Nb8NiRu3 (C2/m); DFT-r2SCAN (remark: doubtful: the cell and its end members may not have kept one structure); E_mix (ref. Nb2Ru and Nb2Ni, both I4/mmm) 56.47 meV/atom